Simulation summary

When Zn_Hg (next to 2 Se and 2 Te) in Hg3SeTe2 (Imm2, #44) (1 in every 15 substituted) is calculated with HSE06 (remark: doubtful: it includes the strain energy of another functional's geometry), the substitution energy is -0.72 eV.